Simulation summary

| Compound | Case | Method | Remark | Transition level above valence band of amorphous ZrO2 (+1/0) [eV] | Transition level below conduction band of amorphous ZrO2 (+1/0) [eV] | Transition level above valence band of amorphous Al2O3 (+1/0) [eV] | Transition level below conduction band of amorphous Al2O3 (+1/0) [eV] |
|---|---|---|---|---|---|---|---|
| oxygen vacancy (V_O) close to the interface between amorphous ZrO<sub>2</sub> and amorphous Al<sub>2</sub>O<sub>3</sub> | 3-coordinated site (all Al) in amorphous Al<sub>2</sub>O<sub>3</sub>, 4.2 Å away from interface 2 | HSE06 hybrid DFT | one site in one model; a metastable level; this method missed its lab check | 3.39 | 1.67 | 3.14 | 2.30 |